Computed values

## lithium- and tantalum-codoped wurtzite GaN, with 4.17% and 4.17% of cation sites occupied, respectively, zero stress, single Ga44Li2Ta2N48 SQS, monodomain state
r2SCAN+rVV10 results
clamped-ion piezoelectric constant e33: -0.88 C/m²
internal-strain part of the piezoelectric constant e33: 1.75 C/m²
clamped-ion elastic constant C33: 446 GPa

## 3C-SiC (F-43m), interstitial Co atom (Co_i), charge state -1, free-carrier scattering neglected, defect concentration 1 × 10²⁰ cm⁻³
PBEsol (partly with r2SCAN force constants) + T-matrix and Boltzmann transport results
remark: the same calculation in r2SCAN missed its lab check on dopants that give free carriers; the defect's scattering is probably a little low
mean phonon-defect scattering rate (2 THz): 0.54 ns⁻¹
mean phonon-defect scattering rate (3 THz): 4.1 ns⁻¹
mean phonon-defect scattering rate (4 THz): 27 ns⁻¹
mean phonon-defect scattering rate (6 THz): 280 ns⁻¹
mean phonon-defect scattering rate (8 THz): 100 ns⁻¹
mean phonon-defect scattering rate (12 THz): 41 ns⁻¹

## ferroelectric LiNbO3, interstitial Pd atom (Pd_i)
DD-RSH-CAM results
remark: a lower state may be missing; less sure for a partly filled d or f shell; the guest may have taken a host atom's site; this method missed its lab check
transition level above valence band (+4/+2): 2.76 eV
transition level below conduction band (+4/+2): 3.43 eV
transition level above valence band (+2/+1): 4.24 eV
transition level below conduction band (+2/+1): 1.96 eV
transition level above valence band (+1/0): 4.77 eV
transition level below conduction band (+1/0): 1.42 eV

## rutile SnO2, complex of N incorporated on the O sublattice and N incorporated on the O sublattice (N_O–N_O), charge +2, spin 1, about C1 symmetry, nucleus: N with 1 N at 1.28 Å and 2 Sn at 2.12 to 2.34 Å, part of the defect and with the most spin
DD-PBE0 on HSE06 geometries results
remark: the sign means little, as η is near 1
quadrupole coupling eQVzz/h of ¹⁴N: 0.71 MHz